Computed values

Compound	Space group	Case	Method	Remark	Result
Cu2InO4	I4_1/a	-	r2SCAN	without LO-TO splitting	highest zone-center phonon frequency 660 cm-1
Sr2DyRuO6	P21/c	at 300 K	r2SCAN	-	frequency below which heat is carried in 100 nm grains (50%) 70 cm-1; frequency below which heat is carried in 100 nm grains (90%) 199 cm-1
orthorhombic beryllium silicon nitride	Pna2_1	-	r2SCAN	-	isochoric specific heat at 298 K 0.770 J/(g K)
Sr7H12Br2	P-6	holes	r2SCAN+SOC	-	Seebeck coefficient at 900 K (doping 1e+18 per cm³) 797 μV/K; Seebeck coefficient at 900 K (doping 1e+19 per cm³) 598 μV/K; Seebeck coefficient at 900 K (doping 1e+20 per cm³) 400 μV/K; Seebeck coefficient at 900 K (doping 1e+21 per cm³) 204 μV/K